formula, symmetry, method, result
MnVCl6, "P1, #1", r2SCAN+U+rVV10, Mn 3d PDOS per atom integrated over occupied states 5.1; mean energy of the filled manganese 3d states measured from the valence band edge -4.02 eV; V 3d PDOS per atom integrated over occupied states 3.4; mean energy of the filled vanadium 3d states measured from the valence band edge -2.00 eV; Cl 3p PDOS per atom integrated over occupied states 5.4; mean energy of the filled chlorine 3p states measured from the valence band edge -2.70 eV
SrAu6Ga2, C2/m, DFT-r2SCAN, Au 5d PDOS per atom integrated over occupied states 9.7; occupied Au 5d band center relative to the Fermi level -4.59 eV; Ga 4s PDOS per atom integrated over occupied states 1.4; occupied Ga 4s band center relative to the Fermi level -6.63 eV; Ga 4p PDOS per atom integrated over occupied states 2.4; occupied Ga 4p band center relative to the Fermi level -3.97 eV
CaNi2Si, "Pmmn, #59", DFT-r2SCAN, Ni 3d PDOS per atom integrated over occupied states 9.0; occupied Ni 3d band center relative to the Fermi level -2.13 eV; Si 3p PDOS per atom integrated over occupied states 3.5; occupied Si 3p band center relative to the Fermi level -3.69 eV
Sc3Al2Ge4, "C2/m, #12", DFT-r2SCAN, Sc 3d PDOS per atom integrated over occupied states 1.9; occupied Sc 3d band center relative to the Fermi level -2.28 eV; Al 3p PDOS per atom integrated over occupied states 2.1; occupied Al 3p band center relative to the Fermi level -5.00 eV; Ge 4s PDOS per atom integrated over occupied states 1.4; occupied Ge 4s band center relative to the Fermi level -8.83 eV
Mg2Pd3Ag, "P4/mmm, #123", DFT-r2SCAN, Pd 4d PDOS per atom integrated over occupied states 9.6; occupied Pd 4d band center relative to the Fermi level -2.91 eV; Ag 4d PDOS per atom integrated over occupied states 9.9; occupied Ag 4d band center relative to the Fermi level -4.36 eV
LaCu(SO4)2, P-3m1, DFT-r2SCAN, S 3p PDOS per atom integrated over occupied states 1.2; mean energy of the filled sulfur 3p states measured from the valence band edge -9.69 eV; O 2p PDOS per atom integrated over occupied states 4.6; mean energy of the filled oxygen 2p states measured from the valence band edge -6.25 eV
AlSe (aluminium monoselenide), "P-6m2, #187", r2SCAN+rVV10, Al 3p PDOS per atom integrated over occupied states 1.8; Se 4p PDOS per atom integrated over occupied states 4.5; mean energy of the filled selenium 4p states measured from the valence band edge -3.28 eV
quadruple perovskite GdCu3Fe4O12, -, r2SCAN+U, Fe 3d PDOS per atom integrated over occupied states 5.6; mean energy of the filled iron 3d states measured from the valence band edge -5.51 eV; O 2p PDOS per atom integrated over occupied states 5.0; mean energy of the filled oxygen 2p states measured from the valence band edge -2.98 eV